| formula | symmetry | case | theory | remark | result |
|---|---|---|---|---|---|
| wurtzite GaN | P63mc | Ca on Ga's site next to a vacancy of N, in its lowest form at each charge | DD-r2SCAN | not checked against measurements | relaxation volume (charge 0) 6.7 Å³; slope of the formation energy with tensile biaxial strain in the (001) plane (charge 0) -173 meV/%; slope of the formation energy with tensile strain under uniaxial stress along [100] (charge 0, minimum over orientations) -76 meV/%; slope of the formation energy with tensile strain under uniaxial stress along [100] (charge 0, maximum over orientations) -24 meV/% |
| Cu2O | Pn-3m | N on O's site next to N on O's site, in its lowest form at each charge | DD-r2SCAN | the spin is unsure; not checked against measurements | relaxation volume (charge 0) -2.8 Å³ |
| corundum (Al2O3) | - | Hf–H defect pair (Hf_Al–H_i), lowest-energy structure taken separately for each charge | r2SCAN | not checked against measurements | relaxation volume (charge -1, Fermi level at the valence band top) 15.1 Å³; relaxation volume (charge -1, Fermi level at the conduction band bottom) 7.2 Å³ |
| CaF2 | Fm-3m | La on Ca's site next to a vacancy of F, in its lowest form at each charge | HSE06 | not checked against measurements | relaxation volume (charge +1, Fermi level at the valence band top) 9.9 Å³; relaxation volume (charge +1, Fermi level at the conduction band bottom) 22.1 Å³ |